[r2SCAN] GaCu4Sr2Ge3 (P-4m2): permittivity at 633 nm (ε1) = -9.6, permittivity at 633 nm (ε2) = 12
[r2SCAN] Pt2Zr2Sc (P4/mbm): theoretical band gap with spin-orbit coupling = 0.00 eV
[r2SCAN+U] Mg2FeTeO6 (P1): elastic constant (C44) = 54.9 GPa, elastic constant (C55) = 64.0 GPa, elastic constant (C66) = 79.5 GPa, elastic constant (C14) = -0.6 GPa, elastic constant (C15) = 9.1 GPa, elastic constant (C16) = 3.2 GPa
[r2SCAN] W3CeRb2O12 (R-3m): electrons per atom (filled shells, W 5d) = 3.0, band centre from the valence band top (filled shells, W 5d) = -4.35 eV, electrons per atom (filled shells, O 2p) = 4.8, band centre from the valence band top (filled shells, O 2p) = -2.37 eV
[r2SCAN+rVV10] C10H19NO (P2_1): bulk modulus = 12 GPa
[HSE06] RhAsO4 (I41md): theoretical least direct gap = 1.80 eV, theoretical band gap with spin-orbit coupling = 1.51 eV
[HSE06] CH4I (Ama2): theoretical band gap with spin-orbit coupling = 0.00 eV
[r2SCAN] La2Sr3N4 (C2/m): absorption of a small sphere in water (400 to 700 nm) = 11 μm²/μm³, absorption of a small sphere in water (700 to 1350 nm) = 4.8 μm²/μm³
[r2SCAN] Ir3Te2Se4 (C2/m): bulk modulus = 110 GPa
[r2SCAN] ZnEuSi (P6_3/mmc): mean Bader basin volume (Eu) = 20.5 Å³, mean Bader basin volume (Zn) = 19.0 Å³, mean Bader basin volume (Si) = 26.6 Å³
[r2SCAN] ordered Mg0.8Zn0.2Rh (P4/mmm): elastic constant (C11) = 208 GPa, elastic constant (C12) = 104 GPa, elastic constant (C13) = 103 GPa, elastic constant (C33) = 203 GPa, elastic constant (C44) = 84.3 GPa, elastic constant (C66) = 85.3 GPa
[r2SCAN+rVV10 shifted to the HSE06 gap] GaH6B (C2/c): refractive index at long wavelengths = 1.71, electronic permittivity = 2.93, refractive index at 589 nm = 1.74, birefringence at long wavelengths = 0.082, birefringence at 589 nm = 0.089, Abbe number = 36
[r2SCAN] BaPbSi3O9 (P-6c2): theoretical least direct gap with spin-orbit coupling = 3.25 eV
[r2SCAN] PuTl3Rb2O6 (C2/m): sizes of spin moments (with spin-orbit coupling, Pu) = 1.03 μB, net spin moment (with spin-orbit coupling) = 0.95 μB per formula unit
[r2SCAN] RhAlAc2O6 (Fm-3m): theoretical least direct gap with spin-orbit coupling = 1.56 eV
[r2SCAN] Ga6Au2Pd (Immm): elastic constant (C44) = 25.0 GPa, elastic constant (C55) = 12.3 GPa, elastic constant (C66) = 26.6 GPa